DFT results

When a free-standing 2D crystal of Ga$_{4}$Se$_{3}$S [Cm] (2L) is calculated with r2SCAN+D3(BJ), the mean nearest-neighbour distance is 2.406 Å, the out-of-plane distance between the outermost atoms is 12.78 Å and the average layer-to-layer distance is 7.990 Å. When Ge$_{2}$NPO [Cc] is calculated with PBEsol, the lattice constant a is 9.521 Å, the lattice constant b is 6.197 Å, the length of lattice vector c is 5.621 Å, the crystallographic density D$_{x}$ is 4.160 g cm⁻³, the mean nearest-neighbour distance is 1.914 Å and the ∠(a, c) of the conventional cell is 96.77 °. When a (0 0 1) slab of Li$_{2}$AgSn$_{2}$ [I4$_{1}$/amd] (14.9 Å thick film) is calculated with PBE, the work function Φ is 3.8 eV. When Tl$_{3}$AsSe$_{2}$S [Cm] is calculated with r2SCAN, the shortest nearest-neighbor distance is 2.241 Å. We ran r2SCAN on Ge$_{\mathrm{Ga}}$ in Ir$_{4}$In$_{5}$Ga$_{3}$ [P$\bar{4}$3m] (on 1 of 6 sublattice sites) and found that its lattice constant a is 6.190 Å, its mean dopant-site bond length (CN = 4) is 2.603 Å and its relative change in volume per atom is -0.027 %. When wurtzite MgTe [P63mc] is calculated with PBE, the formation energy from the elements is -0.9 eV atom⁻¹. When it is measured, the formation enthalpy is -208 kJ/mol, or -1.08 eV/atom (wurtzite (B4), 298 K). We ran PBEsol on a (1 1 0) slab of CsCl-type ruthenium monoaluminide (10.5 Å thick film) and found that its surface formation energy is 2.6 J/m2. We ran optB88-vdW on neutral Nb$_{\mathrm{Ru}}$ in L21 NbRu$_{2}$Al (32-atom simulation cell) and found that its density of states within about 0.4 eV of the Fermi energy is 0.358 states/eV per atom. When the (11-20) surface of LiFeO2 [R-3m] (8.4 Å film) is calculated with r2SCAN (remark: doubtful: it includes the strain energy of another functional's geometry), the surface formation energy is 1.4 J/m2. We ran PBE on dinickel orthosilicate spinel and found that its theoretical E$_{gap}$ is 1.0 eV. When a (1 0 0) slab of calcium manganese oxide [Pnma] (10.7 Å thick film) is calculated with r2SCAN (remark: not the ground state; doubtful: it includes the strain energy of another functional's geometry), the surface formation energy is 1.3 J/m2. When a (110) thin film of KHg$_{2}$ (≈9-Å-thick layer) is calculated with PBEsol, the lattice constant a is 6.497 Å, the lattice constant b is 6.497 Å, the mean nearest-neighbour distance is 3.151 Å and the out-of-plane distance between the outermost atoms is 7.842 Å. We ran r2SCAN on a free-standing 2D crystal of In$_{2}$SeS [R3m] (2L) (remark: doubtful) and found that its ionization potential (IP) is 6.0 eV. When a (1 1 0) slab of FeTi$_{2}$S$_{4}$ [C2/m] (9.5 Å thick film) is calculated with LDA (remark: doubtful), the density of states within about 0.2 eV of the Fermi energy is 0.718 states/eV per atom. When BaSrAlGa$_{7}$ [Cm] is calculated with MACE-MPA-0 (machine-learned potential), the B$_{0}$ is 45 GPa. When a (1 0 1) slab of RuNiSi$_{4}$ [P4/mmm] (6.4 Å thick film) is calculated with r2SCAN, the work function Φ is 5.2 eV. We ran PBEsol on O$_{\mathrm{N}}$ in TaNbN [P4/nmm] (on 1 of 8 sublattice sites) and found that its density of states within about 0.4 eV of the Fermi energy is 0.568 states/eV per atom. When hexagonal KRb2Ti3P3Br6 [P-62m, hexagonal] is calculated with r2SCAN (remark: doubtful: it includes the strain energy of another functional's geometry), the formation energy from the elements is -1.3 eV atom⁻¹. When TaNbAl6 [C2/m] is calculated with PBEsol, the density of states within about 0.4 eV of the Fermi energy is 0.171 states/eV per atom. When Ge$_{\mathrm{P}}$ (site 1 of 6) in TaNbP$_{2}$ [Cm] (16.7% Ge doping) is calculated with PBEsol (remark: doubtful), the density of states within about 0.4 eV of the Fermi energy is 0.350 states/eV per atom. When PbSnSTe [R3m] is calculated with PBEsol, the lattice constant a is 4.301 Å, the length of lattice vector c is 20.98 Å, the crystallographic density D$_{x}$ is 7.199 g cm⁻³, the mean nearest-neighbour distance is 2.968 Å and the average distance between Te and its 6 nearest neighbours is 3.150 Å. When a neutral S vacancy in CsLiSO4 [P63] (28-atom cell) is calculated with PBEsol, the net spin magnetisation per cell is 6 μ_B and the maximum local spin moment is 0.932 μ_B. We ran LDA on a free-standing 2D crystal of tetradymite-type Bi$_{2}$Se$_{2}$Te (1 layer thick) and found that its ionization potential (IP) is 6.0 eV. When a (1 0 0) slab of TiPtSiGe [Pmn2$_{1}$] (5.5 Å thick film) is calculated with r2SCAN (remark: doubtful: it includes the strain energy of another functional's geometry), the surface formation energy is 1.7 J/m2.